Simulation summary

| Compound | Symmetry | Case | Functional | Remark | net magnetization [Bohr magnetons per atom] | measured |
|---|---|---|---|---|---|---|
| Nb7Ni | Im-3m | on the lattice of V7Ni | DFT-r2SCAN | - | 0.00 | - |
| Mg5CuNi2O8 | P4/mmm | - | r2SCAN+rVV10 | doubtful | 0.19 | - |
| FeCo7 | Pmmm | - | LAK | - | 1.95 | - |
| ZrTa2Fe3 | P4/mmm | FM spin arrangement | DFT-r2SCAN | - | 0.37 | - |
| La3FeO6 | Cmc21 | - | WC | - | 0.50 | - |
| Mo2TiS6 | P-31m | on the lattice of Hf2TiS6 | rev-vdW-DF2 | - | 0.03 | - |
| Mn2IrNi3Ga2 | P-4m2 | - | BEEF-vdW | - | 1.04 | - |
| Ir5Co7 | P3m1 | - | DFT-r2SCAN | not the ground state | 1.29 | - |
| Fe6InGa3Al2 | Cm | - | DFT-r2SCAN | - | 1.24 | - |
| CsMnFeCl6 | P-31m | - | SOGGA | - | 1.01 | - |
| Ce2Au2O2TeS | Imma | - | SOGGA | - | 0.09 | - |
| rhombohedral BiFeO3 | R3c | +5.4% shear strain between [0001] and [11-20] | vdW-DF-cx | - | 0.00 | BiFeO3 (perovskite): saturation moment per atom 0.01 μB (in a saturating field, 5 K, weak ferromagnetism of canted antiferromagnet, epitaxial film, SQUID magnetometry) |
| NiTaF6 | P4/mmm | P4/mmm order with 33% unlike pairs | DFT-PBEsol | - | 0.24 | - |
| NiCo4Ge2 | R-3m | +1.5% biaxial strain in the (0001) plane | DFT-r2SCAN | doubtful | 0.28 | - |
| RbFeCl3 | Pm-3m | uniaxial strain ∥ [001]: +0.75% | LDA+U | - | 0.00 | - |
| HfVBr6 | P-31m | moments aligned ↑↑↓ | r2SCANh | - | 0.12 | - |